O vacancy decorated with H and F near the interface of amorphous HfO2 on amorphous InGaZnO4, 0.0 Å into the amorphous HfO2 from interface 1 by r2SCAN meta-GGA (remark: one site in one model; includes a wider rearrangement of the stack; not checked against measurements) -> fixed-charge (q = 0) binding energy relative to free H and F atoms, positive if bound 6.77 eV